DFT results

formula	case	method	remark	log10 of the net rate per site in s⁻¹, ignoring competing reactions (150 °C)	log10 of the net rate per site in s⁻¹, ignoring competing reactions (250 °C)	log10 of the net rate per site in s⁻¹, ignoring competing reactions (350 °C)
amorphous SiO₂ surface with an OH density of 4.1 nm⁻²	reaction [CH3O3S]* + HfCp(NMe2)3 → NMe2* + [CH3O3S]Hf(C5H5)(NMe2)2 (HfCp(NMe2)3 = (cyclopentadienyl)tris(dimethylamido)hafnium) at a full inhibitor layer of methanesulfonic acid (bound by MeSO3H + OH* → CH3SO3* + H2O; 3.4 per nm²), A = 1.45 nm², P = 10 Pa	transition-state theory on optB88-vdW//r2SCAN+rVV10	not checked against measurements; an unconfirmed saddle; one patch of a glass that a learned potential made; the slab has a lower form; with estimated vibrations	-11.0	-9.9	-9.1